Simulation summary

AuCu2Al (P4/mmm) (on the lattice of PdCu2Al) was studied in r2SCAN meta-GGA, where its elastic stiffness c13 equals 160.4 GPa, its elastic stiffness c33 equals 247.4 GPa, its elastic stiffness c44 equals 85.14 GPa and its Hill-averaged Poisson ratio equals 0.382.

PbGeSO₆ (P312) was studied in HSE06 hybrid DFT, where its atomic volume equals 11.9 Å³ per atom.

Within MACE-MPA-0 (machine-learned potential), the samarium indium oxide Sm₃InO (Pm-3m) is found to have a ΔHf of -1.49 eV atom⁻¹.

Nb3Se4 (P63/m) was studied in optB88-vdW (remark: doubtful: it includes the strain energy of another functional's geometry), where its ΔHf equals -0.86 eV atom⁻¹.

Within revPBE0, BaBi (P63/mmc) is found to have an atomic volume of 46.0 Å³ per atom.

Within r2SCAN+D3(BJ), C₁₆H₁₁IO (P1) (under 2 GPa) is found to have an electron effective mass m* of 2.29 mₑ.

Within r2SCAN meta-GGA, the hafnium cobalt nickel germanide Hf₄CoNi₃Ge₄ (I-42m) is found to have an atomic volume of 15.2 Å³ per atom.

intermetallic Co₃PtNi₄ (P4/mmm) was studied in EAM (force field), where its G_Hill equals 64.33 GPa, its E_Hill equals 172.6 GPa, its elastic stiffness c11 equals 289.4 GPa, its elastic stiffness c12 equals 103.7 GPa, its elastic stiffness c13 equals 160.0 GPa and its elastic stiffness c33 equals 209.0 GPa.

Within rVV10, SnSTe (Cm) is found to have an atomic volume of 31.1 Å³ per atom.

the platinum tin vanadium sulfide PtSn₂V₂S₁₀ (P-3m1) was studied in rev-vdW-DF2, where its atomic volume equals 20.0 Å³ per atom.

Within HSE06 hybrid DFT, intermetallic Nb₄Ta₃Mo₂ (P-3m1) (under 8 GPa) is found to have a calculated energy gap of 0.00 eV.

Within DFT (PBEsol), TiMoAs2 (Pmc21) (+1% uniaxial strain along [001]) is found to have a near-Fermi-level density of states (DOS, window half-width ≈ 0.2 eV) of 0.448 states/eV per atom, an energy relative to the unstrained structure of 0.846 meV atom⁻¹ and a σ (uniaxial, tension positive) of 1.707 GPa.

Within mBEEF, intermetallic CaAg₂ (P6/mmm) is found to have a near-Fermi-level density of states (DOS, window half-width ≈ 0.2 eV) of 0.362 states/eV per atom and a mean Fermi speed of 8.446 10⁵ m/s.

ZrS3 (Cmcm) (at 3 GPa) was studied in HSE06+D3, where its cell parameter a equals 5.027 Å, its lattice parameter b equals 17.67 Å, its c lattice constant equals 3.585 Å, its calculated density equals 3.909 g/cm^3, its ⟨dNN⟩ equals 2.316 Å and its minimum first-shell distance around Zr equals 2.580 Å. When ZrS3 (P21/m) at ambient pressure is measured, the density is 3.82 g/cm³.

TiSiGe (Amm2) (+1.5% biaxial strain in the (010) plane) was studied in r2SCAN+SOC, where its near-Fermi-level density of states (DOS, window half-width ≈ 0.2 eV) equals 0.252 states/eV per atom.

Within DFT (PBEsol), La6InGa (P-6m2) (at 2 GPa) is found to have a near-Fermi-level density of states (DOS, window half-width ≈ 0.2 eV) of 1.181 states/eV per atom.